Computed values

crystal, symmetry, theory, bulk modulus [GPa], measured
K1 P1 Pb1, "Imma, orthorhombic", PET-OMat-S (machine-learned potential), 30, -
wurtz-stannite Li2CdGeO4, -, DFT-PBEsol, 80, -
LuScTaNbO8, P2, DFT-PBE, 157, -
ilmenite-type LiNbO3, -, DFT-PBEsol, 89, LiNbO3 (R3c): bulk modulus = 112 GPa
Br1 Cl2 P1 Y2, "Pmmm, orthorhombic", MACE-MPA-0 (machine-learned potential), 51, -
Ba1 Ca1 O6 Ru2, "Fm-3m, cubic", MACE-MPA-0 (machine-learned potential), 168, -
Ag3As, P63cm, PET-OMat-S (machine-learned potential), 76, -
WMoSi4, I41/amd, MACE-MPA-0 (machine-learned potential), 277, -